Computed values

In the lab, Cu3Sn (phase not stated) shows a density of 8.9 g/cm³ (298 K). r²SCAN predicts that Cu$_3$Sn (P6$_3$/mmc) has a lattice parameter along the a axis of 5.542 Å, a unit cell dimension c of 4.241 Å, a mass per unit volume of 9.105 g cm⁻³, a mean nearest-neighbour distance of 2.612 Å, a minimum first-shell distance around Cu of 2.574 Å and a maximum first-shell bond length around copper of 2.969 Å.

MS-PBEl predicts that Ba$_2$IrS$_6$ (Fm$\bar{3}$m) has a N(E) within ~0.2 eV of E$_F$ of 1.192 states/eV per atom.

HSE06 gives Ag$_2$Cs$_2$HfS$_4$ (C222) an E$_{form}$ of -1.2 eV/atom.

r²SCAN+SOC predicts that C$_4$Nb$_6$TaW (P3m1) (+1% biaxial strain in the (0001) plane, other dimensions held) has a computed energy band gap of 0.0 eV.

DD-PBE0 predicts that YScO3 (Pnma) (+1.5% uniaxial strain along [100], other dimensions held) has a lowest photon energy hν with α ≥ 10 μm⁻¹ of 6.878 eV, a R at 589 nm of 10.86 %, a RI at 589 nm of 1.983, an extinction coefficient κ (λ = 589 nm) of 0.000, a RI at 193 nm of 2.523 and an extinction coefficient κ (λ = 193 nm) of 0.000.

PBEsol predicts that Ge$_3$Pd$_2$Pt$_4$ (Amm2) has a N(E) within ~0.2 eV of E$_F$ of 0.224 states/eV per atom.

HSE06 predicts that BiSc$_2$Se (Pmmn) has a Debye temperature from elastic constants of 296.0 K.

PBEsol gives C$_2$N$_2$Nb$_3$W (P3m1) a mean atomic volume of 11 A^3/atom.